Relaxed structures from a DFT study of the aqueous cleavage of the Si-O bond of Si(OSiH3)2F-OSiH3 (a cluster model of SiO2) by HF with H3O⁺; 3 further explicit waters, its parts already together

They can include metastable forms and fragments. Learned potentials proposed many of the starting structures.

An intermediate (2 F, 19 H, 7 O and 4 Si atoms, charge +1, singlet), relaxed in B3LYP-D4 in a continuum of water:
32
pbc="F F F"
F 1.447 -0.969 0.683
Si 0.731 -0.365 -0.645
O 0.785 -1.203 -2.046
Si 1.617 -1.217 -3.478
O -0.735 -1.556 -0.207
Si -1.361 -2.769 -1.222
O -0.246 0.915 -0.442
Si -1.8 1.464 -0.453
F 2.088 0.583 -0.988
O -1.615 -1.297 2.218
O 0.42 0.379 3.066
O 0.257 2.685 2.126
O 2.03 3.004 0.352
H 0.988 -2.259 -4.319
H 1.511 0.104 -4.139
H 3.04 -1.549 -3.235
H -2.463 -3.357 -0.428
H -1.881 -2.153 -2.456
H -0.327 -3.783 -1.499
H -2.466 1.142 0.83
H -1.756 2.93 -0.642
H -2.546 0.834 -1.568
H -1.094 -1.499 0.743
H -1.674 -2.123 2.726
H -2.51 -0.917 2.231
H 2.125 2.174 -0.161
H 0.319 1.704 2.529
H -0.366 -0.17 2.83
H 1.16 -0.061 2.614
H 0.401 3.324 2.846
H 1.01 2.818 1.415
H 2.909 3.187 0.719
